Calculations on monoclinic NaLi2ScBr6 (sodium lithium scandium bromide) (C2) with r²SCAN+rVV10 yield a theoretical energy gap of 3.62 eV.
Calculations on ZnAlAsS (R3m) with HSE06 yield a theoretical energy gap of 2.27 eV.
With HSE06, we obtain for cubic TiTcRuSb (titanium technetium ruthenium antimonide) (F-43m) a theoretical energy gap of 0.67 eV.
Calculations on Pr2Br5 (P21/m) with HSE06 (remark: 4f levels left out) yield a theoretical energy gap of 0.92 eV.